Within DFT-HSE06, As<sub>Te</sub> (5-fold site) in a sheet of InSbTe<sub>2</sub> (1 out of 16) is found to have a density of states N(E) averaged over approximately E<sub>F</sub> ± 0.4 eV of 0.289 states/eV per atom. V<sub>Si</sub><sup>×</sup> (next to 2 Ge, 3 Mo, 3 Si and 2 Ta) in Ta<sub>2</sub>MoGe<sub>2</sub>Si<sub>4</sub> (space group C2, no. 5) (periodic cell with 27 atoms) was studied in DFT-PBEsol, where its density of states N(E) averaged over approximately E<sub>F</sub> ± 0.4 eV equals 0.344 states/eV per atom. Ba<sub>2</sub>Rh (space group P-3m1, no. 164) was studied in r²SCAN+SOC, where its density of states N(E) averaged over approximately E<sub>F</sub> ± 0.4 eV equals 0.605 states/eV per atom. Co<sub>6</sub>Ga<sub>5</sub>Al (space group Cmmm, no. 65) was studied in DFT-HSE06, where its density of states N(E) averaged over approximately E<sub>F</sub> ± 0.4 eV equals 0.324 states/eV per atom. Within DFT-r2SCAN, V<sub>Al</sub><sup>×</sup> (site 5 of 5) in Ag<sub>3</sub>Al<sub>5</sub> (space group P1, no. 1) (periodic cell with 32 atoms) is found to have a density of states N(E) averaged over approximately E<sub>F</sub> ± 0.4 eV of 0.318 states/eV per atom. Within AM05, Hf<sub>3</sub>N (space group P6<sub>3</sub>22, no. 182) is found to have a density of states N(E) averaged over approximately E<sub>F</sub> ± 0.4 eV of 0.542 states/eV per atom. Co<sub>8</sub>SiGe<sub>3</sub> (space group Pm, no. 6) was studied in DFT-PBEsol, where its density of states N(E) averaged over approximately E<sub>F</sub> ± 0.4 eV equals 1.097 states/eV per atom, its spin polarization P close to the Fermi level equals -11.09 %, its maximum local spin moment equals 0.475 μ_B and its mixing energy relative to Co<sub>2</sub>Si and Co<sub>2</sub>Ge in the Pnma structure equals 4.924 meV/atom. Within DFT-r2SCAN, Cd<sub>Ga</sub> (site 3 of 5) in Rh<sub>3</sub>Ga<sub>5</sub> (space group P-1, no. 2) (1 out of 20) is found to have a density of states N(E) averaged over approximately E<sub>F</sub> ± 0.4 eV of 0.249 states/eV per atom. Ir<sub>Ru</sub> in MgSc<sub>3</sub>Ru<sub>2</sub> (space group P4/mmm, no. 123) (1 out of 8) was studied in DFT-PBEsol, where its density of states N(E) averaged over approximately E<sub>F</sub> ± 0.4 eV equals 0.526 states/eV per atom. Within DFT-HSE06, Ta9Zn2Pd25 (space group Cm) (close pair) is found to have a density of states N(E) averaged over approximately E<sub>F</sub> ± 0.4 eV of 0.312 states/eV per atom. An ultrathin sheet of Hf<sub>2</sub>NbTe<sub>6</sub> was studied in DFT-HSE06, where its density of states N(E) averaged over approximately E<sub>F</sub> ± 0.4 eV equals 0.412 states/eV per atom. Within DFT-PBEsol, Ga substituting for Al in HfTiPd4Al2 (space group P-6m2) (1 in 8) is found to have a density of states N(E) averaged over approximately E<sub>F</sub> ± 0.4 eV of 0.602 states/eV per atom. MnFe2Ni2 (space group P4/mmm) was studied in DFT (LDA) (remark: doubtful), where its density of states N(E) averaged over approximately E<sub>F</sub> ± 0.4 eV equals 1.264 states/eV per atom, its spin polarization P close to the Fermi level equals -17.36 % and its maximum local spin moment equals 2.930 μ_B. Within DFT-HSE06, V<sub>Pt</sub><sup>×</sup> in MgWPt<sub>2</sub> (space group P4/mmm, no. 123) (periodic cell with 32 atoms) is found to have a density of states N(E) averaged over approximately E<sub>F</sub> ± 0.4 eV of 0.374 states/eV per atom. FeNi<sub>4</sub> (space group I4/m, no. 87) was studied in DFT-r2SCAN, where its density of states N(E) averaged over approximately E<sub>F</sub> ± 0.4 eV equals 0.949 states/eV per atom, its spin polarization P close to the Fermi level equals -67.63 %, its modulus of rigidity (Hill average) equals 95.77 GPa, its Hill Young's modulus E<sub>H</sub> equals 249.4 GPa, its maximum local spin moment equals 3.115 μ_B and its ν<sub>VRH</sub> equals 0.302. Within DFT (LDA), Al substituting for Pt in PtCoO2 (space group R-3m) (1 in 7) (remark: doubtful) is found to have a density of states N(E) averaged over approximately E<sub>F</sub> ± 0.4 eV of 0.298 states/eV per atom. Ga<sub>Co</sub><sup>×</sup> in ZrCoGa<sub>2</sub> (space group Cmcm, no. 63) (periodic cell with 32 atoms) was studied in r²SCAN+rVV10, where its density of states N(E) averaged over approximately E<sub>F</sub> ± 0.4 eV equals 0.368 states/eV per atom. Within LDA+SOC, A15 Nb<sub>3</sub>Ge is found to have a density of states N(E) averaged over approximately E<sub>F</sub> ± 0.4 eV of 1.142 states/eV per atom. Within r²SCAN+SOC, a neutral Zr-on-Sc antisite in ScZrZn2 (space group Fm-3m) (32-atom cell) is found to have a density of states N(E) averaged over approximately E<sub>F</sub> ± 0.4 eV of 0.747 states/eV per atom. W<sub>Ta</sub> (site 2 of 2) in Ta<sub>3</sub>Ti<sub>2</sub>VC<sub>6</sub> (space group P-1, no. 2) (1 out of 6) was studied in r²SCAN+rVV10+SOC, where its density of states N(E) averaged over approximately E<sub>F</sub> ± 0.4 eV equals 0.352 states/eV per atom. Zn substituting for In (site 2 of 4) in Ba2In5Ga3 (space group C222) (1 in 15) was studied in vdW-DF2, where its density of states N(E) averaged over approximately E<sub>F</sub> ± 0.4 eV equals 0.320 states/eV per atom. Within MS0, TaWS2Se2 (space group P3m1) is found to have a density of states N(E) averaged over approximately E<sub>F</sub> ± 0.4 eV of 0.352 states/eV per atom. Au<sub>8</sub>CuSn<sub>2</sub> (space group Immm, no. 71) was studied in r²SCAN+D3(BJ)-ATM, where its density of states N(E) averaged over approximately E<sub>F</sub> ± 0.4 eV equals 0.295 states/eV per atom. Co<sub>Rh</sub> in Y<sub>3</sub>IrRhPtZn<sub>3</sub> (space group P3, no. 143) (1 out of 6) was studied in r²SCAN+rVV10, where its density of states N(E) averaged over approximately E<sub>F</sub> ± 0.4 eV equals 0.528 states/eV per atom. Within DFT-HSE06, Nb<sub>Mo</sub> (site 2 of 4) in Mo<sub>9</sub>Pt<sub>2</sub>Ag (space group P2/m, no. 10) (1 out of 18) is found to have a density of states N(E) averaged over approximately E<sub>F</sub> ± 0.4 eV of 0.618 states/eV per atom. Sc4Rh2PdZn (space group R-3m) was studied in r²SCAN+SOC, where its density of states N(E) averaged over approximately E<sub>F</sub> ± 0.4 eV equals 0.554 states/eV per atom. V<sub>Sc</sub><sup>×</sup> (8-fold site) in MgSc<sub>4</sub>PtCu<sub>2</sub> (space group R-3m, no. 166) (periodic cell with 32 atoms) was studied in DFT-PBEsol, where its density of states N(E) averaged over approximately E<sub>F</sub> ± 0.4 eV equals 0.818 states/eV per atom. Within r²SCAN+SOC, a neutral Zn-on-Zr antisite in Zr2Zn3 (space group P4/mbm) (30-atom cell) is found to have a density of states N(E) averaged over approximately E<sub>F</sub> ± 0.4 eV of 0.537 states/eV per atom. Within DFT-PBEsol, Pd<sub>Cr</sub> (6-fold site) in C14 Laves phase TiCr<sub>2</sub> (1 out of 24) is found to have a density of states N(E) averaged over approximately E<sub>F</sub> ± 0.4 eV of 0.832 states/eV per atom. Within r²SCAN+D3(BJ), Al<sub>Sn</sub> in MoReSn<sub>2</sub>S<sub>8</sub> (space group P-6m2, no. 187) (25% Al-doped) is found to have a density of states N(E) averaged over approximately E<sub>F</sub> ± 0.4 eV of 0.306 states/eV per atom. Within HISS, a neutral Al-on-Zr antisite in Zr3Ir2RhAl3 (space group P31m) (27-atom cell) is found to have a density of states N(E) averaged over approximately E<sub>F</sub> ± 0.4 eV of 0.409 states/eV per atom. V<sub>Si</sub><sup>×</sup> (next to 1 Ge, 1 Nb, 4 Si and 4 W) in NbWGe<sub>2</sub>Si<sub>2</sub> (space group P4mm, no. 99) (periodic cell with 24 atoms) was studied in DFT-PBEsol, where its density of states N(E) averaged over approximately E<sub>F</sub> ± 0.4 eV equals 0.392 states/eV per atom.